DFT results

With r2SCAN, we obtain for Ru diffusion along the Σ3 (112)[1-10] symmetric tilt grain boundary in fcc Rh (remark: this method missed its lab check; not relaxed in its magnetic state) a segregation energy from its most stable site in bulk Rh (negative if bound) of -0.02 eV.